Simulation summary

DFT (r2SCAN) run on MgF₂ (magnesium fluoride) (space group I4₁/amd) finished: m_e* = 0.57 m0
DFT (r2SCAN) run on ZrVPd6 (space group P4/mmm) finished: Im ε_inter at ħω = 3 eV = 19, Im ε_inter at ħω = 5 eV = 6.9
DFT (r2SCAN) run on C3 Ca3 N3 Rh1 (space group P6₃/m) finished: conduction-band effective mass parallel to the ab plane = 0.64 m0, m_e*[001] = 1.6 m0
DFT (r2SCAN) run on Al4 Ge2 La3 (space group C2/m) finished: Im ε_inter at ħω = 3 eV = 16, Im ε_inter at ħω = 5 eV = 8.5
DFT (r2SCAN) run on Al1 Lu1 Pt1 (space group Pnma) finished: real dielectric function ε_1(633 nm) = -2.6, imaginary permittivity ε″ at 633 nm = 16
r²SCAN+rVV10 run on I3 La3 Pb1 (space group I4₁32) finished: real dielectric function ε_1(633 nm) = 4.9, imaginary permittivity ε″ at 633 nm = 4.8
DFT (r2SCAN) run on Na₂Mg(SeO₄)₂·2H₂O (space group P-1) finished: nearest-neighbour bond length d(H–O) = 0.98 Å, nearest-neighbour bond length d(Se–O) = 1.63 Å, nearest-neighbour bond length d(Mg–O) = 2.03 Å, nearest-neighbour bond length d(Na–O) = 2.36 Å
DFT (r2SCAN) run on Ga1 Mg2 Rh3 (space group P-3m1) finished: CIELAB lightness L* = 77, a* coordinate in CIELAB color space = 2, colour coordinate b* = 1, C*_ab = 2
DFT (r2SCAN) run on Ga4 Mg1 Sr2 Zn3 (space group P-4m2) finished: bandwidth of hyperbolic dispersion = 0.00 eV, interband ε_2 averaged over 800–2500 nm = 23
r²SCAN+rVV10 run on As2 N1 S1 Sr6 (space group P2₁/c) finished: E_form = -1.33 eV atom⁻¹
DFT (r2SCAN) run on Ce2 Hf1 Na3 S6 (space group C2/m) finished: atomic volume = 23.0 Å3/atom
r²SCAN+rVV10 run on ordered SrSe₀.₅S₀.₅ (space group P4/mmm) finished: number of 4p electrons per selenium atom in filled states = 5.5, barycentre of the filled part of the Se 4p band referenced to the valence band edge E_v = -1.19 eV, number of 3p electrons per sulfur atom in filled states = 5.5, barycentre of the filled part of the S 3p band referenced to the valence band edge E_v = -1.10 eV
DFT (r2SCAN) run on MnHf4N5 (space group I4/m) finished: V_zz(Mn) = -1.58 ×10²¹ V/m², electric field gradient asymmetry η at the manganese nucleus = 0.00, unsigned quadrupole coupling constant (QCC) of Mn = 12.6 MHz, highest Mn NQR frequency = 3.77 MHz, V_zz(Hf) = 3.02 ×10²¹ V/m², electric field gradient asymmetry η at the hafnium nucleus = 0.37
DFT (r2SCAN) run on Ge1 Na4 Sn1 Zn2 (space group Amm2) finished: volume-normalised absorption cross-section of a small spherical particle in water over 400–700 nm = 12 μm²/μm³, volume-normalised absorption cross-section of a small spherical particle in water over 700–1350 nm = 1.7 μm²/μm³
r²SCAN+rVV10 run on P1 Pb1 Rb1 S4 (space group Pnma) finished: single-crystal elastic constant C11 = 39.3 GPa, single-crystal elastic constant C12 = 12.4 GPa, single-crystal elastic constant C13 = 19.1 GPa, single-crystal elastic constant C22 = 53.9 GPa, single-crystal elastic constant C23 = 10.3 GPa, single-crystal elastic constant C33 = 25.2 GPa
DFT (r2SCAN) run on Pt1 Rb1 S3 U1 (space group Cmcm) finished: computed electronic band gap = 0.00 eV